Simulation summary

| Formula | Case | Method | Remark | Shortest nonbonded C···Si distance between adsorbate C and surface Si [angstrom] | Largest change in C–F bond distance upon adsorption [angstrom] |
|---|---|---|---|---|---|
| CF₂ on the (101) surface of α-cristobalite SiO₂ carrying 4.9 Si–H groups per nm² | 0.61 intact molecules per nm² | r2SCAN+rVV10 | at best metastable, as a reacted form is lower in r2SCAN+rVV10 | 3.51 | -0.001 |